DFT results

With r²SCAN+SOC, we obtain for a neutral Sb-site vacancy (5-fold site) in Sr₂YRh₄Sb₃ (strontium yttrium rhodium antimonide) in P-4m2, no. 115 (30-site supercell, all Δμ = 0 relative to the elemental phases) (remark: doubtful: it includes the strain energy of another functional's geometry) a formation energy of 3.77 eV.
With r²SCAN+SOC, we obtain for a neutral Mo-site vacancy in W₃MoGe₄Si₄ in P4mm, no. 99 (48-site supercell, all Δμ = 0 relative to the elemental phases) (remark: doubtful: it includes the strain energy of another functional's geometry) a formation energy of 3.65 eV.
Calculations on Sc6FeZn5 in C2/m with DFT-HSE06 yield a DOS within ~0.4 eV of EF of 0.467 states/eV per atom.
Calculations on SrCa₃Zr₄O₁₂ (strontium calcium zirconium oxide) in Pm, no. 6 with DFT-r2SCAN yield an effective mass of electrons of 0.82 m0.